We ran MS0 on the (110) surface of AuO (I41/a) (4.8 Å film) and found that its calculated bandgap energy is 0.0 eV.
We ran hybrid DFT (HSE06) on the (0 1 0) surface plane of orthorhombic intermetallic Au$_{4}$CuGa (No. 65) (21.7 Å thick) and found that its calculated bandgap energy is 0.0 eV.